{"formula": "Ti-for-Ni substitution at the coincidence-site-lattice interface of NiAl(110) with O-terminated α-quartz SiO2(0001)", "case": "most stable solute position, Γ = 1/1.74 atoms/nm², 15:8 interface supercell, twisted by 30°, SiO2 lattice strained 2.9% and 0.8%", "xc": "r2SCAN", "remark": "an idealized interface, with no sites tried inside the SiO2; the partner has distorted", "r_min(Ti–O) measured from the solute [angstrom]": 2.01, "r_min(Ti–Ni) measured from the solute [angstrom]": 2.30, "r_min(Ti–Al) measured from the solute [angstrom]": 2.71, "Bader charge of the Ti solute [e]": 1.36, "atomic magnetic moment of the Ti solute, Hirshfeld partitioning [μB]": 0.33, "Voronoi polyhedral volume of the Ti solute atom [Å³]": 13.2}
{"formula": "Ti segregant at the Al-terminated Cu(111)/α-Al2O3(0001) coincidence interface", "case": "most stable solute position, Γ = 1/0.72 atoms/nm², 13:4 interface supercell, twisted by 13.9°, Al2O3 lattice strained -4.2% and -4.2%", "xc": "r2SCAN", "remark": "an idealized interface, with no sites tried inside the Al2O3", "r_min(Ti–O) measured from the solute [angstrom]": 1.91, "r_min(Ti–Cu) measured from the solute [angstrom]": 2.37, "Bader charge of the Ti solute [e]": 1.75, "atomic magnetic moment of the Ti solute, Hirshfeld partitioning [μB]": 0.50, "Voronoi polyhedral volume of the Ti solute atom [Å³]": 11.7}